Computed values

Within HSE06 on r2SCAN geometries, a Ga atom (neighbours O at 1.85, 1.89, 1.90, 1.91 and 2.12 Å; nearest metal Ga at 2.85 Å; 4.37 Å from the defect) at an O vacancy holding one H (charge 0; as H on metal; the missing O was bonded to 3 Ga; nearest metals Ga at 1.5 Å, Ga at 1.7 Å, Ga at 2.7 Å, Ga at 2.8 Å and Ga at 3.4 Å) in amorphous Ga2O3 (remark: not checked against measurements; a learned potential made the glass; this method's Ga and In couplings were 30 to 70% too small in two measured radicals; the isotropic part lacks core polarization; this form is never the stable one in HSE06) is found to have a ⁶⁹Ga isotropic HFC constant of 57.5 MHz, a ⁶⁹Ga principal hyperfine coupling (smallest in magnitude) of 55.0 MHz, a principal ⁶⁹Ga hyperfine coupling constant of intermediate magnitude of 55.1 MHz and a largest-magnitude ⁶⁹Ga A-tensor principal component of 62.4 MHz.